First-principles data

We ran GGA-PBEsol on orthorhombic Ir₆Cu₃MgZn₂ [Cmm2] (remark: doubtful: it relaxed to a cell whose proportions differ from the given one's by over 8%) and found that its near-Fermi-level density of states (DOS, window half-width ≈ 0.4 eV) is 0.716 states/eV per atom, its G_H is 98.08 GPa, its modulus of elasticity (Hill average) is 252.8 GPa, its Γ-point frequency of the computational cell's topmost phonon branch is 311.8 1/cm, its excess enthalpy over a mechanical mixture of P4mm Ir₂CuZn and P4mm Ir₂CuMg is -7.785 meV per atom and its isotropic Poisson ratio (VRH) is 0.288.
When monoclinic ordered Ta₀.₅Nb₀.₅Pd₂ [C2/m] is calculated with revTPSS, the near-Fermi-level density of states (DOS, window half-width ≈ 0.4 eV) is 0.627 states/eV per atom.